DFT results

We ran PET-OMat-S (machine-learned potential) on CrMnSb₂ (#164) and found that its average volume per atom is 20 Å^3/atom. We ran PBEsol on BeZn₂Se₃ (#71) and found that its average volume per atom is 17 Å^3/atom.